With rev-vdW-DF2, we obtain for the band of the Si-O stretch of OH bonded to Si (mixed with the motion of the slab's own bonds; the lower in wavenumber of 2 such; 2 modes per cell) at the reacting site after the step O-H* + SiMe2(NMe2)2 → O-SiMe2(NMe2)* + HNMe2 on α-cristobalite SiO2(101) with 4.9 single silanols per nm² (1.6 nm² cell) (remark: such values missed their lab check in r2SCAN+rVV10; the product may have lower forms) an intensity-weighted harmonic frequency ΣI_iω_i/ΣI_i of 883 cm^-1.

Calculations on the band of the antisymmetric Si-C stretch of CH3 bonded to Si (mixed with the rock of CH3 bonded to Si; 2 modes per cell) at the reacting site after the step O-H* + SiMe3(NMe2) → O-SiMe3* + HNMe2 on hydroxylated m-ZrO₂(-111) (4.5 μ-OH per nm²) (1.3 nm² supercell) with rev-vdW-DF2 (remark: such values missed their lab check in r2SCAN+rVV10; the product may have lower forms) yield an intensity-weighted harmonic frequency ΣI_iω_i/ΣI_i of 666 cm^-1.

Calculations on the band of the rock of CH2 bonded to C and N (mixed with the rock of CH3 bonded to C; the lower in wavenumber of 2 such; one mode per cell) at the reacting site after the step N-Hf(NH2)(NEtMe)2* + NH3 → N-Hf(NH2)2(NEtMe)* + HNEtMe (earlier: Hf(NEtMe)4 binds at N-H and loses NEtMe as HNEtMe, then NH3 replaces the grafted group's NEtMe with NH2, releasing HNEtMe) on β-Si₃N₄(0001) surface terminated with 6.0 NH₂ and 6.0 NH per nm² (1.5 nm² supercell) with rev-vdW-DF2 (remark: such values missed their lab check in r2SCAN+rVV10; the product may have lower forms) yield a wave number (harmonic) of 782 cm^-1.

Calculations on the band of the umbrella of CH3 bonded to Pt (the higher in wavenumber of 2 such; one mode per cell) at the reacting site after the step Pt(MeCp)Me3 → C9H15Pt* + H* (Pt(MeCp)Me3 dissociates at a C-H bond of the ring's methyl) on Ir(111) surface with a (2×2) overlayer of O in fcc hollows at 0.25 ML coverage (1.0 nm² supercell) with rev-vdW-DF2 (remark: such values missed their lab check in r2SCAN+rVV10; the product may have lower forms) yield a wave number (harmonic) of 1244 cm^-1.

With rev-vdW-DF2, we obtain for the band of the antisymmetric Al-N stretch of NH bonded to three Al (2 modes per cell) at the reacting site before the step O-H* + MoO2Cl2 → O-MoO2Cl* + HCl on AlN(10-10) with OH and H coadsorbed one per site on all first-layer Al and N atoms respectively (0.9 nm² supercell) (remark: less sure, as it couples to atoms that were held) an intensity-weighted harmonic frequency ΣI_iω_i/ΣI_i of 651 cm^-1.

Calculations on the band of the antisymmetric stretch of H bonded to Mo and Si (mixed with the symmetric stretch of H bonded to Mo and Si; one mode per cell) at the reacting site after the step SiH3* → SiH2* + H* (earlier: SiH4 dissociates at its bond to H) on bare Mo(110) (1.1 nm² cell) with r2SCAN+rVV10 (remark: such values missed their lab check in r2SCAN+rVV10; the product may have lower forms) yield a wave number (harmonic) of 1046 cm^-1 and a harmonic frequency ω of the deuterated analog (D for H) of 752 cm^-1.

With rev-vdW-DF2, we obtain for the band of the O-H stretch of hydrogen-bonded OH bonded to Si (11 modes per cell) at the reacting site before the step O-H* + HfCl4 → O-HfCl3* + HCl on OH/4H-SiC(0001) (1 ML, Si on-top sites) (1.0 nm² supercell) (remark: an idealized termination) an intensity-weighted harmonic frequency ΣI_iω_i/ΣI_i of 3490 cm^-1.

With RPBE at r2SCAN's lattice, we obtain for the (Si_Sb–Te_Sb) defect complex in zinc-blende GaSb (space group No. 216) (charge 0, Cs symmetry, local vibrational mode: the 3rd highest of 3) a harmonic frequency calculated in the 64-atom host supercell with one k-point of 342 cm^-1.